Simulation summary

At the PET-OMat-S (machine-learned potential) level, a neutral missing Ca atom in CaPt2Ga2 [P4/nmm] (relative to the pure elements, supercell of 30 atoms) shows a formation energy of 3.0 eV. At the HSE level, Sc5AuCu4 [P4/mmm] shows a computed band gap of 0.0 eV. At the GGA-PBEsol level, Ca5Ir3S12 [P-62m] shows a bulk modulus of 64 GPa. At the r2SCAN+rVV10 level, substitutional Fe on the Ag site in AgNCO [Cmcm] (1 out of 8) (remark: doubtful) shows a lattice constant a of 3.606 Å. According to GGA-PBEsol, the (11-20) surface plane of CoAu2AgIn [P3m1] (d_slab = 4.3 Å) has a density of states within about 0.2 eV of the Fermi level of 0.741 states/eV per atom, a spin polarisation near the Fermi level of -60.56 % and a largest spin moment on one atom of 1.554 μB. At the DFT-LDA level, ZrRu2Si2 [I4/mmm] shows a density of states within about 0.4 eV of the Fermi level of 0.461 states/eV per atom. According to Buckingham (force field), the (010) surface of brookite TiO2 [Pbca] (9.2 Å film) has a surface energy of 2.2 J/m². Measurements on TiO2 (brookite, Pbca) find a mean surface energy of 1 J/m² (calorimetry). According to HSE, the (100) surface plane of YRhBi2 [P4/nmm] (d_slab = 4.5 Å) (remark: doubtful) has a computed band gap of 0.3 eV. At the HISS level, the (010) surface plane of BaCuCrTe3 [P21/m] (d_slab = 10.5 Å) shows a largest spin moment on one atom of 3.624 μB. At the optPBE-vdW level, Bi2Sb3GaTe9 [Cm] shows a density of states within about 0.4 eV of the Fermi level of 0.202 states/eV per atom. At the GGA-PBEsol level, MgZrNi2Bi2 [I-42d] shows an elastic constant C33 of 180.9 GPa, an elastic constant C44 of 52.65 GPa, a Poisson's ratio (Hill average) of 0.264, a longitudinal speed of sound in a polycrystal of 4.348 km/s, a transverse speed of sound in a polycrystal of 2.463 km/s and an elastic Debye temperature of 301.9 K. At the PET-OMAD-S (machine-learned potential) level, Zr2Nb2C3 [C2/m] shows a shear modulus (Hill average) of 135.9 GPa, a Young's modulus (Hill average) of 329.3 GPa, a Poisson's ratio (Hill average) of 0.211, a longitudinal speed of sound in a polycrystal of 7.231 km/s, a transverse speed of sound in a polycrystal of 4.374 km/s and an elastic Debye temperature of 604.6 K. According to r²SCAN, the (101) surface plane of Ti6C2N [P42/mnm] (d_slab = 8.7 Å) has a mean distance to the nearest neighbour of 2.044 Å, a distance between the film's outermost nuclei of 7.257 Å and a shortest distance between two atoms of 1.987 Å. According to GGA-PBEsol, CaVCrB6 [Imm2] has a volume of 9 Å³ per atom. At the HSE level, Ti3Ni5 [P4/mmm] shows a computed band gap of 0.0 eV. At the r²SCAN level, the (100) surface plane of lanthanum cobaltate [Pnma] (d_slab = 10.6 Å) shows a surface energy of 1.3 J/m². At the GGA-PBEsol level, a two-dimensional structure of diantimony trisulfide shows an electron affinity of 4.1 eV. According to HSE12, CuRu4Ni3 [P2/m] has a computed band gap of 0.0 eV. At the rev-vdW-DF2 level, a sheet of V3S2 [I4/mmm] (3 layers) shows a work function of 4.5 eV. According to r²SCAN, a neutral Ir antisite on the La site in La3IrNi2Sn3 [P31m] (27 atoms per supercell) has a mean outward shift of the defect site's first shell of neighbours of -0.021 Å and a largest shift of a host atom of 0.182 Å. According to MACE-MPA-0 (machine-learned potential), the (100) surface plane of YSc4N5 [C2/m] (d_slab = 13.9 Å) has a surface energy of 2.6 J/m². At the r2SCAN+D3(BJ) level, substitutional Zr on the Y site in YCu2BiO2Se2 [P4mm] (1 out of 4) shows a substitution energy of 2.3 eV. According to DFT-LDA, the (100) surface of CdHgOSe [Pca21] (16.7 Å film) has an electron affinity of 5.5 eV. According to SCAN+rVV10, the (110) surface plane of Hf5Ru4In [P4/mmm] (d_slab = 9.0 Å) has a density of states within about 0.2 eV of the Fermi level of 0.626 states/eV per atom. According to r²SCAN, a neutral missing Ni atom (site 4 of 7) in CoPdNi14 [Amm2] (48 atoms per supercell) has a density of states within about 0.4 eV of the Fermi level of 1.139 states/eV per atom, a spin polarisation near the Fermi level of -74.17 % and a largest spin moment on one atom of 2.043 μB. At the HSE level, Na4CoO4 [P-1] (remark: not the ground state) shows a computed widest gap near the Fermi level of 3.190 eV, a computed gap between filled and empty levels of 3.190 eV and a largest spin moment on one atom of 3.191 μB. According to r²SCAN, Pt substituting for Ir in B2 IrAl [Pm-3m] (1 in 16) has a density of states within about 0.4 eV of the Fermi level of 0.387 states/eV per atom. According to r²SCAN, the (001) surface plane of RbAuSeS2 [C2/c] (d_slab = 13.7 Å) has an ionization potential of 5.1 eV. At the r²SCAN level, substitutional Sb on the Cr site in Nb6MoCr [I4/mmm] (1 out of 4) shows a density of states within about 0.4 eV of the Fermi level of 1.015 states/eV per atom. According to DFT-LDA, the (11-20) surface plane of ordered Y2AgIn0.5Ga0.5 [R-3m] (d_slab = 10.2 Å) (remark: doubtful: it includes the strain energy of another functional's geometry) has a surface energy of 1.2 J/m². According to TASK, substitutional Pt on the Ag site in monoclinic disilver carbonate (1 out of 12) has a net spin moment of the cell of 1.001 μB and a largest spin moment on one atom of 0.445 μB. At the r²SCAN level, the (100) surface plane of arsenopyrite-type FeAsSe (d_slab = 10.7 Å) shows a computed band gap of 0.3 eV. Measurements on bulk FeAsSe (arsenopyrite type, P21/c) find a band gap of 0.6 eV (ceramic, thermal gap, from resistivity at 600-900 K, resistivity vs temperature).